First-principles data

1. Ba<sub>2</sub>AgCu (P-1, no. 2), neutral carbon at an interstitial site (C<sub>i</sub>), cell size N<sub>atoms</sub> = 32: PBEsol mean density of states in a window of roughly ±0.4 eV centred on E<sub>F</sub> 0.710 states/eV per atom
2. YLuSi2 (Pm): HISS mean density of states in a window of roughly ±0.4 eV centred on E<sub>F</sub> 0.381 states/eV per atom, alloy formation enthalpy from the Cmcm parent compounds YSi and LuSi 6.280 meV/atom
3. HfZrW<sub>2</sub>C<sub>4</sub> (C2/m, no. 12), neutral zirconium-on-tungsten antisite (ZrW), cell size N<sub>atoms</sub> = 32: MS-PBEl mean density of states in a window of roughly ±0.4 eV centred on E<sub>F</sub> 0.287 states/eV per atom
4. Mo5B2P (Fmmm), C substituting for B, 1 in 8: PBEsol mean density of states in a window of roughly ±0.4 eV centred on E<sub>F</sub> 0.649 states/eV per atom
5. HfFePd<sub>6</sub> (P6<sub>3</sub>/mmc, no. 194), gold at the palladium position (AuPd) (site 2 of 2), substituted fraction x = 1/24: r²SCAN mean density of states in a window of roughly ±0.4 eV centred on E<sub>F</sub> 0.441 states/eV per atom, electron spin polarization in an energy window around E<sub>F</sub> -28.62 %, net spin magnetisation per cell 17.01 μ_B, highest spin magnetic moment among all atomic sites 3.671 μ_B
6. tetragonal perovskite SrNbO<sub>3</sub> (I4/mcm, no. 140), neutral oxygen monovacancy (VO) (4-fold site), cell size N<sub>atoms</sub> = 40: r²SCAN mean density of states in a window of roughly ±0.4 eV centred on E<sub>F</sub> 0.282 states/eV per atom
7. YScIrNi (F-43m, no. 216), neutral iridium-on-yttrium antisite (IrY), cell size N<sub>atoms</sub> = 32: r²SCAN mean density of states in a window of roughly ±0.4 eV centred on E<sub>F</sub> 0.618 states/eV per atom
8. La<sub>4</sub>Bi<sub>3</sub>Te (I4/mmm, no. 139): r²SCAN mean density of states in a window of roughly ±0.4 eV centred on E<sub>F</sub> 0.343 states/eV per atom
9. YZr<sub>5</sub>N<sub>6</sub> (C2/m, no. 12), neutral hydrogen at an interstitial site (H<sub>i</sub>), cell size N<sub>atoms</sub> = 36: WC mean density of states in a window of roughly ±0.4 eV centred on E<sub>F</sub> 0.300 states/eV per atom
10. Nb<sub>5</sub>Si<sub>3</sub> (Fmmm, no. 69): r2SCAN+rVV10 mean density of states in a window of roughly ±0.4 eV centred on E<sub>F</sub> 0.389 states/eV per atom
11. YSi2 (P6/mmm): BEEF-vdW mean density of states in a window of roughly ±0.4 eV centred on E<sub>F</sub> 0.523 states/eV per atom
12. Hf<sub>6</sub>CrSn<sub>2</sub> (P-62m, no. 189): r²SCAN mean density of states in a window of roughly ±0.4 eV centred on E<sub>F</sub> 0.802 states/eV per atom
13. IrCuZn<sub>6</sub> (Pmm2, no. 25), neutral zinc monovacancy (VZn) (site 2 of 4), cell size N<sub>atoms</sub> = 32: HSE06 mean density of states in a window of roughly ±0.4 eV centred on E<sub>F</sub> 0.242 states/eV per atom
14. Hf<sub>4</sub>RhZn (P4/mmm, no. 123), niobium at the hafnium position (NbHf) (13-fold site), substituted fraction x = 1/16: OFR2 mean density of states in a window of roughly ±0.4 eV centred on E<sub>F</sub> 0.647 states/eV per atom
15. LaAu<sub>9</sub>Zn<sub>3</sub> (P-1, no. 2), neutral gold interstitial (Au<sub>i</sub>), cell size N<sub>atoms</sub> = 26: PBEsol mean density of states in a window of roughly ±0.4 eV centred on E<sub>F</sub> 0.339 states/eV per atom
16. Nb3MoCo8 (P3m1): SCAN+rVV10 mean density of states in a window of roughly ±0.4 eV centred on E<sub>F</sub> 1.174 states/eV per atom, electron spin polarization in an energy window around E<sub>F</sub> -19.85 %, highest spin magnetic moment among all atomic sites 1.753 μ_B
17. Mo<sub>3</sub>VS<sub>5</sub>Se<sub>3</sub> (P3m1, no. 156): rVV10 mean density of states in a window of roughly ±0.4 eV centred on E<sub>F</sub> 0.150 states/eV per atom, electron spin polarization in an energy window around E<sub>F</sub> -30.58 %, highest spin magnetic moment among all atomic sites 0.751 μ_B
18. SnGePbSi<sub>5</sub> (Cm, no. 8): PBEsol mean density of states in a window of roughly ±0.4 eV centred on E<sub>F</sub> 0.103 states/eV per atom
19. Hf<sub>2</sub>InN (P6<sub>3</sub>/mmc, no. 194), neutral hafnium-on-indium antisite (HfIn), cell size N<sub>atoms</sub> = 32: HSE06 mean density of states in a window of roughly ±0.4 eV centred on E<sub>F</sub> 0.348 states/eV per atom
20. yuanjiangite (AuSn), germanium at the gold position (GeAu), substituted fraction x = 1/16: r²SCAN mean density of states in a window of roughly ±0.4 eV centred on E<sub>F</sub> 0.351 states/eV per atom
21. Hf<sub>5</sub>Si<sub>3</sub> (P6<sub>3</sub>/mcm, no. 193), gallium at the silicon position (GaSi), substituted fraction x = 1/12: PBEsol mean density of states in a window of roughly ±0.4 eV centred on E<sub>F</sub> 0.475 states/eV per atom
22. La<sub>2</sub>Pt<sub>4</sub>Ga<sub>3</sub>Si (C222, no. 21), neutral platinum monovacancy (VPt) (site 3 of 3), cell size N<sub>atoms</sub> = 30: PBEsol mean density of states in a window of roughly ±0.4 eV centred on E<sub>F</sub> 0.560 states/eV per atom
23. TiS (P63/mmc): vdW-DF2 mean density of states in a window of roughly ±0.4 eV centred on E<sub>F</sub> 0.869 states/eV per atom
24. BaHf<sub>4</sub>S<sub>8</sub> (R-3m, no. 166), chlorine at the sulfur position (ClS) (site 2 of 2), substituted fraction x = 1/16: HISS mean density of states in a window of roughly ±0.4 eV centred on E<sub>F</sub> 0.296 states/eV per atom
25. AgMnSe<sub>2</sub> (R3m, no. 160), magnesium at the manganese position (MgMn), substituted fraction x = 1/7: HSE06 (remark: not the ground state) mean density of states in a window of roughly ±0.4 eV centred on E<sub>F</sub> 0.262 states/eV per atom, electron spin polarization in an energy window around E<sub>F</sub> 97.66 %, net spin magnetisation per cell 23 μ_B, highest spin magnetic moment among all atomic sites 4.125 μ_B
26. Ba4Ga3Ge (Pmm2), neutral Ga vacancy (site 1 of 3), 32-atom cell: HSE06 mean density of states in a window of roughly ±0.4 eV centred on E<sub>F</sub> 0.650 states/eV per atom
27. LaCu<sub>2</sub>Al<sub>3</sub> (P6/mmm, no. 191): PBEsol mean density of states in a window of roughly ±0.4 eV centred on E<sub>F</sub> 0.327 states/eV per atom
28. AgBrCl, sheet: r2SCAN+SOC mean density of states in a window of roughly ±0.4 eV centred on E<sub>F</sub> 0.770 states/eV per atom
29. La5PdCu2 (Fmmm): HSE06 mean density of states in a window of roughly ±0.4 eV centred on E<sub>F</sub> 0.980 states/eV per atom
30. ZrTaW<sub>4</sub> (P6<sub>3</sub>mc, no. 186): r2SCAN+SOC mean density of states in a window of roughly ±0.4 eV centred on E<sub>F</sub> 0.582 states/eV per atom, alloy formation enthalpy from the P63/mmc parent compounds TaW<sub>2</sub> and ZrW<sub>2</sub> -3.565 meV/atom
31. Sr<sub>3</sub>NiAl<sub>3</sub>Ge<sub>2</sub> (P31m, no. 157), neutral germanium monovacancy (VGe), cell size N<sub>atoms</sub> = 27: AM05 mean density of states in a window of roughly ±0.4 eV centred on E<sub>F</sub> 0.445 states/eV per atom
32. Mg<sub>3</sub>Rh<sub>3</sub>In (R-3m, no. 166), neutral indium interstitial (In<sub>i</sub>), cell size N<sub>atoms</sub> = 28: PBEsol mean density of states in a window of roughly ±0.4 eV centred on E<sub>F</sub> 0.280 states/eV per atom